DFT results

KSr5Mn6O18 in P63/mcm was studied in r²SCAN, where its shear modulus G equals 78 GPa and its Young's modulus equals 196 GPa.
Within r2SCAN+rVV10, HgCd2F6 in P3112 is found to have a shear modulus G of 30 GPa and a Young's modulus of 83 GPa.
Within r2SCAN+rVV10, rhombohedral GeS₂ in R3̄m, #166 is found to have a shear modulus G of 12 GPa and a Young's modulus of 31 GPa. When GeS2 (amorphous) is measured, the shear modulus is 6.06 GPa (glass, listed for glass transition range) and the Young's modulus is 20 GPa.
monoclinic Pb₄Pt₃Sn₅O₂₄ in P2, #3 was studied in r2SCAN+rVV10, where its shear modulus G equals 66 GPa and its Young's modulus equals 177 GPa.
Within PBEsol, orthorhombic TaNiP in Pnma, #62 is found to have a shear modulus G of 107 GPa and a Young's modulus of 282 GPa.
Within r²SCAN, trigonal BaCa₉Ir₂₀ in P3̄m1, #164 is found to have a shear modulus G of 72 GPa and a Young's modulus of 190 GPa.
Within r²SCAN, orthorhombic BaDyAgSe₃ in Cmcm, #63 is found to have a shear modulus G of 25 GPa and a Young's modulus of 63 GPa.
orthorhombic La₁₅ReO₁₆Se₄S₈ in Pmm2, #25 was studied in r²SCAN, where its shear modulus G equals 35 GPa and its Young's modulus equals 91 GPa.
Within r²SCAN, rhombohedral Y₂Hf₂N₃F₂ in R3̄m, #166 is found to have a shear modulus G of 68 GPa and a Young's modulus of 163 GPa.
tetragonal Sr₄LaAsSe₄ in I4/mmm, #139 was studied in r2SCAN+rVV10, where its shear modulus G equals 34 GPa and its Young's modulus equals 83 GPa.
Within r²SCAN, poitevinite (CuSO₄·H₂O) is found to have a shear modulus G of 26 GPa and a Young's modulus of 65 GPa.
monoclinic Ba₃IrO₆ in P2₁/c, #14 was studied in r2SCAN+rVV10, where its shear modulus G equals 23 GPa and its Young's modulus equals 64 GPa.
Within r²SCAN, Fe5As2Te2 in C2/m is found to have a shear modulus G of 31 GPa and a Young's modulus of 79 GPa.
rhombohedral KHf₁₂B₁₆Bi₇ in R3m, #160 was studied in r2SCAN+rVV10, where its shear modulus G equals 46 GPa and its Young's modulus equals 112 GPa.
hexagonal KNbTe₂ in P6₃/mmc, #194 was studied in r²SCAN, where its shear modulus G equals 30 GPa and its Young's modulus equals 75 GPa.
rhombohedral Sc₂AsTe in R3̄m, #166 was studied in r²SCAN, where its shear modulus G equals 52 GPa and its Young's modulus equals 127 GPa.
Within r²SCAN, monoclinic LiMg₃Ga₃Te₈ in Pc, #7 is found to have a shear modulus G of 14 GPa and a Young's modulus of 37 GPa.
monoclinic MgAl₂SiN₄ in Pc, #7 was studied in r²SCAN, where its shear modulus G equals 121 GPa and its Young's modulus equals 301 GPa.
hexagonal La₃RuIr₂In₃ in P6̄2m, #189 was studied in r²SCAN, where its shear modulus G equals 25 GPa and its Young's modulus equals 70 GPa.
Within r2SCAN+U, monoclinic Cu₃VO₄ in C2/c, #15 is found to have a shear modulus G of 24 GPa and a Young's modulus of 65 GPa.
Within r²SCAN, Sr5Sn2P6 in Pbam is found to have a shear modulus G of 29 GPa and a Young's modulus of 72 GPa.
Within r²SCAN, monoclinic Sr₂₃ZnZr₄O₃₂ in Cm, #8 is found to have a shear modulus G of 55 GPa and a Young's modulus of 137 GPa.
Within r²SCAN, SrSbO3 in P21/c is found to have a shear modulus G of 59 GPa and a Young's modulus of 155 GPa.
rhombohedral RbLa₄Sb₃S₂ in R3m, #160 was studied in r2SCAN+rVV10, where its shear modulus G equals 22 GPa and its Young's modulus equals 56 GPa.